Simulation summary

amorphous oxide of Ga and Zn in the atomic ratio 1:1, Ga atom (bonded to 5 O at 1.86 to 2.11 Å), no defects, quench #2
functional: LAK on r2SCAN geometries
remark: such values missed their lab check; a learned potential made the glass
NQCC C_Q for Ga-71: -15.2 MHz

a-In–Ga–Zn–O with cation ratio In:Ga:Zn = 1:2:1, Ga atom (bonded to 5 O at 1.86 to 2.06 Å), no defects, quench #1
functional: HSE06 on r2SCAN geometries
remark: such values missed their lab check; a learned potential made the glass
NQCC C_Q for Ga-71: -11.7 MHz

amorphous Ga2O3, Ga atom (with a share of the trapped electrons; neighbours O at 1.88, 1.94 and 1.95 Å; nearest metal Ga at 2.43 Å; 3.97 Å from the defect) at interstitial H (charge -1; as a hydroxyl; nearest metals Ga at 2.4 Å, Ga at 2.4 Å, Ga at 2.5 Å, Ga at 2.8 Å and Ga at 3.2 Å)
functional: HSE06 on r2SCAN geometries
remark: such values missed their lab check; a learned potential made the glass; metals trap two of the electrons, and in HSE06 such forms are almost never as stable as charge +1; includes a lasting rearrangement of the glass
NQCC C_Q for Ga-71: -27.9 MHz
EFG asymmetry parameter η: 0.53

amorphous oxide of In and Ga in the atomic ratio 1:2, Ga atom (bonded to 4 O at 1.80 to 1.87 Å), no defects, quench #2
functional: HSE06 on r2SCAN geometries
remark: such values missed their lab check; a learned potential made the glass
NQCC C_Q for Ga-71: -12.7 MHz

am-InGaZnO4, Ga atom (bonded to 4 O at 1.84 to 1.92 Å), no defects, quench #8
functional: r2SCAN with semicore states
remark: such values missed their lab check; a learned potential made the glass
NQCC C_Q for Ga-71: 22.1 MHz

amorphous oxide of In and Ga in the atomic ratio 1:1, Ga atom (bonded to 5 O at 1.82 to 2.13 Å), no defects, quench #1
functional: r2SCAN
remark: such values missed their lab check; a learned potential made the glass
NQCC C_Q for Ga-71: 17.3 MHz
EFG asymmetry parameter η: 0.03

a-In–Ga–Zn–O with cation ratio In:Ga:Zn = 2:1:1, Ga atom (bonded to 5 O; 2.68 Å from the defect) at interstitial H (charge -1; as a hydroxyl; nearest metals Zn at 2.5 Å, Zn at 2.6 Å, Ga at 2.7 Å, In at 2.8 Å and Ga at 3.0 Å)
functional: r2SCAN
remark: such values missed their lab check; a learned potential made the glass; the structure isn't a minimum in HSE06; metals trap two of the electrons, and in HSE06 such forms are almost never as stable as charge +1; includes a lasting rearrangement of the glass
NQCC C_Q for Ga-71: 17.4 MHz
EFG asymmetry parameter η: 0.17

amorphous In-Ga-Zn oxide (In:Ga:Zn = 2:3:1), Ga atom (neighbours O at 1.85, 1.86 and 1.86 Å; H at 1.61 Å; nearest metal Ga at 3.08 Å; 1.61 Å from the defect) at an O vacancy holding one H (charge +1; as H on metal; the missing O was bonded to 1 In, 2 Ga and 1 Zn; nearest metals Ga at 2.0 Å, Ga at 2.2 Å, Zn at 2.2 Å, In at 2.6 Å and Ga at 2.9 Å)
functional: HSE06 on r2SCAN geometries
remark: such values missed their lab check; a learned potential made the glass; includes a lasting rearrangement of the glass
NQCC C_Q for Ga-71: 22.8 MHz
EFG asymmetry parameter η: 0.47

amorphous oxide of Ga and Zn in the atomic ratio 5:1, Ga atom (bonded to 4 O at 1.82 to 1.93 Å), no defects, quench #1
functional: LAK on r2SCAN geometries
remark: such values missed their lab check; a learned potential made the glass
NQCC C_Q for Ga-71: 26.4 MHz

a-In–Ga–Zn–O with cation ratio In:Ga:Zn = 1:4:1, Ga atom (with a share of the trapped electrons; neighbours O at 1.92, 1.94 and 1.96 Å; nearest metal In at 2.74 Å; 1.7 Å from the defect) at an O vacancy holding one H (charge -1; as H on metal; the missing O was bonded to 1 In and 2 Ga; nearest metals Ga at 1.7 Å, In at 1.8 Å, Ga at 2.3 Å, Ga at 3.2 Å and Ga at 3.3 Å)
functional: HSE06 on r2SCAN geometries
remark: such values missed their lab check; a learned potential made the glass; metals trap two of the electrons, and in HSE06 such forms are almost never as stable as charge +1
NQCC C_Q for Ga-71: 24.4 MHz
EFG asymmetry parameter η: 0.59

a-In–Ga–Zn–O with cation ratio In:Ga:Zn = 4:2:3, Ga atom (bonded to 4 O; 3.08 Å from the defect) at interstitial H (charge -1; as a hydroxyl; nearest metals Zn at 2.5 Å, In at 2.7 Å, In at 2.7 Å, In at 2.9 Å and Ga at 3.1 Å)
functional: LAK on r2SCAN geometries
remark: such values missed their lab check; a learned potential made the glass; it may ionize in a larger cell; metals trap two of the electrons, and in HSE06 such forms are almost never as stable as charge +1
NQCC C_Q for Ga-71: -23.6 MHz

a-In–Ga–Zn–O with cation ratio In:Ga:Zn = 1:1:4, Ga atom (bonded to 4 O; 3.99 Å from the defect) at an O vacancy holding one H (charge -1; as H on metal; the missing O was bonded to 1 Ga and 2 Zn; nearest metals Ga at 1.9 Å, Zn at 2.0 Å, Zn at 2.5 Å, Zn at 3.5 Å and Zn at 3.6 Å)
functional: r2SCAN
remark: such values missed their lab check; a learned potential made the glass; metals trap two of the electrons, and in HSE06 such forms are almost never as stable as charge +1; includes a lasting rearrangement of the glass
NQCC C_Q for Ga-71: 10.0 MHz
EFG asymmetry parameter η: 0.45

a-In–Ga–Zn–O with cation ratio In:Ga:Zn = 1:3:2, Ga atom (bonded to 4 O; 4.00 Å from the defect) at interstitial H (charge -1; as a hydroxyl; nearest metals Ga at 2.4 Å, Zn at 2.6 Å, In at 2.9 Å, Zn at 3.0 Å and Zn at 3.0 Å)
functional: HSE06 on r2SCAN geometries
remark: such values missed their lab check; a learned potential made the glass; metals trap two of the electrons, and in HSE06 such forms are almost never as stable as charge +1; includes a lasting rearrangement of the glass
NQCC C_Q for Ga-71: -11.5 MHz

amorphous oxide of In and Ga in the atomic ratio 1:5, Ga atom (bonded to 5 O; to 4 O without the defect; 2.56 Å from the defect) at an O vacancy holding one H (charge -1; as H on metal; the missing O was bonded to 3 Ga; nearest metals Ga at 1.9 Å, Ga at 2.0 Å, Ga at 2.6 Å, Ga at 3.2 Å and Ga at 3.4 Å)
functional: LAK on r2SCAN geometries
remark: such values missed their lab check; a learned potential made the glass; metals trap two of the electrons, and in HSE06 such forms are almost never as stable as charge +1
NQCC C_Q for Ga-71: 11.3 MHz

amorphous oxide of Ga and Zn in the atomic ratio 2:1, Ga atom (bonded to 4 O at 1.83 to 1.86 Å), no defects, quench #1
functional: r2SCAN with semicore states
remark: such values missed their lab check; a learned potential made the glass
NQCC C_Q for Ga-71: -10.8 MHz

a-In–Ga–Zn–O with cation ratio In:Ga:Zn = 1:1:2, Ga atom (bonded to 4 O at 1.81 to 1.88 Å), no defects, quench #2
functional: r2SCAN with semicore states
remark: such values missed their lab check; a learned potential made the glass
NQCC C_Q for Ga-71: -19.7 MHz

a-In–Ga–Zn–O with cation ratio In:Ga:Zn = 2:2:1, Ga atom (bonded to 4 O at 1.80 to 1.89 Å) (the lower in coupling of 2 such), no defects, quench #4
functional: r2SCAN with semicore states
remark: such values missed their lab check; a learned potential made the glass
NQCC C_Q for Ga-71: -18.5 MHz

a-In–Ga–Zn–O with cation ratio In:Ga:Zn = 3:1:2, Ga atom (bonded to 4 O at 1.84 to 1.88 Å), no defects, quench #3
functional: LAK on r2SCAN geometries
remark: such values missed their lab check; a learned potential made the glass
NQCC C_Q for Ga-71: 14.4 MHz

a-In–Ga–Zn–O with cation ratio In:Ga:Zn = 4:1:1, Ga atom (bonded to 5 O; 2.77 Å from the defect) at interstitial H (charge -1; as a hydroxyl; nearest metals Ga at 2.5 Å, In at 2.6 Å, In at 2.7 Å, Ga at 2.8 Å and In at 3.1 Å)
functional: LAK on r2SCAN geometries
remark: such values missed their lab check; a learned potential made the glass; metals trap two of the electrons, and in HSE06 such forms are almost never as stable as charge +1; includes a lasting rearrangement of the glass
NQCC C_Q for Ga-71: 27.0 MHz